Computed values

ordered BaSn₂.₇₅Ge₀.₂₅ [Imm2] was studied in r²SCAN+SOC (remark: doubtful: it includes the strain energy of another functional's geometry), where its mixing energy relative to BaGe₃ and BaSn₃ in the I4/mmm structure equals 5.017 meV per atom.

BaSn₂Ge [I-42m] was studied in WC (remark: doubtful: it includes the strain energy of another functional's geometry), where its mixing energy relative to BaGe₃ and BaSn₃ in the I4/mmm structure equals 19.15 meV per atom.